{"compound": "HfZrS3Se", "space_group": "#6", "system": "under uniaxial strain of -2% in the [001] direction", "method": "PET-OMat-S+D3(BJ) (machine-learned potential)", "energy relative to the unstrained cell [meV/atom]": 3.257, "uniaxial stress, positive in tension [GPa]": -2.357}
{"compound": "LaCuO2", "space_group": "#194", "system": "+1% (0001) biaxial strain", "method": "AM05", "energy relative to the unstrained cell [meV/atom]": 2.025, "mean in-plane stress, positive in tension [GPa]": 1.758}
{"compound": "Sr2AlAsO6", "space_group": "#225", "system": "uniaxial ε_[111] = +2%, ε_⊥ = 0", "method": "PBEsol", "energy relative to the unstrained cell [meV/atom]": 4.761, "uniaxial stress, positive in tension [GPa]": 7.365}
{"compound": "ScZn2SbO6", "space_group": "#146", "system": "under uniaxial strain of +3.6% in the [0001] direction", "method": "LDA", "energy relative to the unstrained cell [meV/atom]": 8.399, "uniaxial stress, positive in tension [GPa]": 6.981}
{"compound": "Al6Si5", "space_group": "#167", "system": "-1.6% (0001) biaxial strain", "method": "MS-B86bl", "energy relative to the unstrained cell [meV/atom]": 5.232, "mean in-plane stress, positive in tension [GPa]": -2.724}
{"compound": "ordered Ge0.125Si0.875", "space_group": "#115", "system": "+4.5% biaxial (001) strain at constant perpendicular cell length", "method": "PBEsol", "energy relative to the unstrained cell [meV/atom]": 49.34, "mean in-plane stress, positive in tension [GPa]": 7.866}
{"compound": "ScRh3B2", "space_group": "#191", "system": "under +3% shear between [0001] and [1-100]", "method": "PET-OMAD-S (machine-learned potential)", "energy relative to the unstrained cell [meV/atom]": 3.746, "shear stress [GPa]": 3.268}
{"compound": "CaZnP", "space_group": "#12", "system": "under uniaxial strain of +1% in the [010] direction", "method": "r2SCAN+rVV10", "energy relative to the unstrained cell [meV/atom]": 0.522, "uniaxial stress, positive in tension [GPa]": 0.788}
{"compound": "YAl2", "space_group": "#191", "system": "+2% biaxial (0001) strain at constant perpendicular cell length", "method": "MACE-MPA-0 (machine-learned potential)", "energy relative to the unstrained cell [meV/atom]": 9.911, "mean in-plane stress, positive in tension [GPa]": 3.627}
{"compound": "ZnCdSn2P3As", "space_group": "#1", "system": "-1% (001) biaxial strain", "method": "MACE-MPA-0 (machine-learned potential)", "energy relative to the unstrained cell [meV/atom]": 1.089, "mean in-plane stress, positive in tension [GPa]": -0.687}
{"compound": "B2NP", "space_group": "#31", "system": "under uniaxial strain of -0.75% in the [010] direction", "method": "PBEsol", "energy relative to the unstrained cell [meV/atom]": 0.900, "uniaxial stress, positive in tension [GPa]": -4.315}
{"compound": "In2Si2O7", "space_group": "#12", "system": "uniaxial ε_[010] = -2.4%, ε_⊥ = 0", "method": "r²SCAN", "energy relative to the unstrained cell [meV/atom]": 5.188, "uniaxial stress, positive in tension [GPa]": -5.819}
{"compound": "Al3B3As4Sb2", "space_group": "#156", "system": "+1.5% biaxial (0001) strain at constant perpendicular cell length", "method": "SG4", "energy relative to the unstrained cell [meV/atom]": 4.884, "mean in-plane stress, positive in tension [GPa]": 2.567}
{"compound": "Cu2HgSnSe2Te2", "space_group": "#42", "system": "under uniaxial strain of +1% in the [010] direction", "method": "SevenNet-0 (machine-learned potential)", "energy relative to the unstrained cell [meV/atom]": 0.238, "uniaxial stress, positive in tension [GPa]": 0.261}
{"compound": "BaYCuS3", "space_group": "#63", "system": "under +2.25% shear between [001] and [010]", "method": "MACE-MPA-0 (machine-learned potential)", "energy relative to the unstrained cell [meV/atom]": 0.124, "shear stress [GPa]": 0.080}
{"compound": "half-Heusler HfPtGe", "system": "under uniaxial strain of +1.2% in the [001] direction", "method": "LDA", "energy relative to the unstrained cell [meV/atom]": 1.046, "uniaxial stress, positive in tension [GPa]": 1.546}
{"compound": "BaAu2O4", "space_group": "#88", "system": "uniaxial ε_[001] = +2.4%, ε_⊥ = 0", "method": "PET-OMAD-S+D3(BJ) (machine-learned potential)", "energy relative to the unstrained cell [meV/atom]": 6.090, "uniaxial stress, positive in tension [GPa]": 5.471}
{"compound": "MgZnSeS", "space_group": "#1", "system": "-2.4% (001) biaxial strain", "method": "PET-MAD-S 1.6 (machine-learned potential)", "energy relative to the unstrained cell [meV/atom]": 7.616, "mean in-plane stress, positive in tension [GPa]": -2.241}
{"compound": "ordered Ge0.25Si0.75", "space_group": "#160", "system": "-1.6% (0001) biaxial strain", "method": "PET-OMAD-S (machine-learned potential)", "energy relative to the unstrained cell [meV/atom]": 6.152, "mean in-plane stress, positive in tension [GPa]": -3.059}
{"compound": "Mg2CdZn2O5", "space_group": "#166", "system": "under uniaxial strain of +1.5% in the [1-100] direction", "method": "r²SCAN", "energy relative to the unstrained cell [meV/atom]": 1.450, "uniaxial stress, positive in tension [GPa]": 3.156}
{"compound": "Li2H6PtO6", "space_group": "#147", "system": "-2.25% (0001) biaxial strain", "method": "BEEF-vdW", "energy relative to the unstrained cell [meV/atom]": 3.296, "mean in-plane stress, positive in tension [GPa]": -2.458}
{"compound": "ordered Mg0.5Zn0.5O", "space_group": "#12", "system": "under uniaxial strain of -3% in the [010] direction", "method": "MACE-MPA-0+D3(BJ) (machine-learned potential)", "energy relative to the unstrained cell [meV/atom]": 6.971, "uniaxial stress, positive in tension [GPa]": -7.798}
{"compound": "ordered GaP0.2As0.8", "space_group": "#119", "system": "+1.6% (001) biaxial strain", "method": "GFN1-xTB (tight binding)", "energy relative to the unstrained cell [meV/atom]": 3.076, "mean in-plane stress, positive in tension [GPa]": 1.299}
{"compound": "chalcopyrite AgAlSe2", "system": "under uniaxial strain of +2% in the [001] direction", "method": "r²SCAN", "energy relative to the unstrained cell [meV/atom]": 0.890, "uniaxial stress, positive in tension [GPa]": 0.596}
{"compound": "Li2H4O2BrI", "space_group": "#25", "system": "under uniaxial strain of +1% in the [001] direction", "method": "SevenNet-0+D3(BJ) (machine-learned potential)", "energy relative to the unstrained cell [meV/atom]": 0.135, "uniaxial stress, positive in tension [GPa]": 0.317}
{"compound": "ordered Sc0.5In0.5N", "space_group": "#156", "system": "under uniaxial strain of -1.5% in the [1-100] direction", "method": "r²SCAN", "energy relative to the unstrained cell [meV/atom]": 1.558, "uniaxial stress, positive in tension [GPa]": -2.103}
{"compound": "Ba2HfS2Se2", "space_group": "#139", "system": "+2.4% biaxial (001) strain at constant perpendicular cell length", "method": "SG4", "energy relative to the unstrained cell [meV/atom]": 14.56, "mean in-plane stress, positive in tension [GPa]": 3.344}
{"compound": "BaNiO2", "space_group": "#63", "system": "under +2.4% shear between [001] and [010]", "method": "PBEsol", "energy relative to the unstrained cell [meV/atom]": 0.592, "shear stress [GPa]": 0.517}
{"compound": "Sr4Ti3O10", "space_group": "I4/mmm", "system": "+1.6% biaxial strain in the (110) plane, other dimensions held", "method": "PBEsol", "energy relative to the unstrained cell [meV/atom]": 7.270, "mean in-plane stress, positive in tension [GPa]": 5.605}
{"compound": "ordered Mg0.75Zn0.25O", "space_group": "#12", "system": "+1.6% (010) biaxial strain", "method": "PBEsol", "energy relative to the unstrained cell [meV/atom]": 4.815, "mean in-plane stress, positive in tension [GPa]": 5.516}
{"compound": "InGaBAlP4", "space_group": "#6", "system": "under uniaxial strain of -3.6% in the [001] direction", "method": "r²SCAN", "energy relative to the unstrained cell [meV/atom]": 12.42, "uniaxial stress, positive in tension [GPa]": -5.601}
{"compound": "ZnO", "space_group": "#160", "system": "under uniaxial strain of +1.5% in the [0001] direction", "method": "Tersoff (force field)", "energy relative to the unstrained cell [meV/atom]": 1.235, "uniaxial stress, positive in tension [GPa]": 2.283}